DFT results

Li4Br2IClF4 (Amm2) / PBEsol+D3 (remark: doubtful: it includes the strain energy of another functional's geometry) / formation energy: -1.9 eV/atom
GeSc2Se4 (R3m) / PET-OMAD-S (machine-learned potential) (remark: doubtful: it includes the strain energy of another functional's geometry) / formation energy: -1.2 eV/atom